Formula  Space group  System  Theory  Remark  Result
BiSb3Se4Te2  #6  (001) biaxial strain, ε = -1.5%  TPSS  -  hole effective mass (harmonic mean over directions) 0.131 mₑ
alpha-Ga4GeO8  #12  under 12 GPa pressure  DFT-PBE  doubtful  hole effective mass (harmonic mean over directions) 3.810 mₑ
Mg2CdZn2O5  #160  under uniaxial strain of +3% in the [0001] direction, other dimensions fixed  DFT-PBEsol  -  hole effective mass (harmonic mean over directions) 0.658 mₑ; strain energy 7.486 meV atom⁻¹; stress along the uniaxial loading direction (positive for tension) 6.552 GPa
Cd2Mg6S5Se3  P3m1  +3% biaxial strain in the (0001) plane  mBJ  -  hole effective mass (harmonic mean over directions) 0.637 mₑ
In2GaAl3N6  #156  under 10 GPa pressure  DFT-r2SCAN  -  hole effective mass (harmonic mean over directions) 0.745 mₑ
YNbO4  P-4m2  -  DFT-r2SCAN  doubtful  hole effective mass (harmonic mean over directions) 1.379 mₑ
ordered Ge1.5Sn1.5N4  #6  -  optB88-vdW  doubtful: the gap is so narrow that the bands may be inverted  hole effective mass (harmonic mean over directions) 0.661 mₑ
Sc2InBN4  P2/m  -  DFT-PBEsol  doubtful: the gap is so narrow that the bands may be inverted  hole effective mass (harmonic mean over directions) 0.633 mₑ
MgAl2SiO6  #164  (0001) biaxial strain, ε = +3%  PBEsol+D3(BJ)  -  hole effective mass (harmonic mean over directions) 1.243 mₑ; strain energy 20.97 meV atom⁻¹; mean in-plane stress σ∥ (positive = tensile) 10.99 GPa
Na2AlInSi4O12  #5  (001) biaxial strain, ε = +1.2%  DFT-PBE  -  hole effective mass (harmonic mean over directions) 3.143 mₑ; strain energy 1.561 meV atom⁻¹; mean in-plane stress σ∥ (positive = tensile) 2.107 GPa
Au2BiAlO4  #164  -  vdW-DF-cx  -  hole effective mass (harmonic mean over directions) 0.459 mₑ
Li2MgNb2O7  #139  -  DFT-PBE  doubtful  hole effective mass (harmonic mean over directions) 2.086 mₑ
CdSnO2  #129  -  rev-vdW-DF2  -  hole effective mass (harmonic mean over directions) 0.759 mₑ
Zn2PBr  P3m1  -  r²SCAN+D3(BJ)  doubtful: the gap is so narrow that the bands may be inverted  hole effective mass (harmonic mean over directions) 0.271 mₑ
RbPb2I5  I4/mcm  -  DFT-PBEsol  -  hole effective mass (harmonic mean over directions) 0.905 mₑ
Re3S4Cl  #2  (001) biaxial strain, ε = +1.5%  PBE+D3(BJ)  -  hole effective mass (harmonic mean over directions) 0.808 mₑ; strain energy 3.659 meV atom⁻¹; mean in-plane stress σ∥ (positive = tensile) 1.923 GPa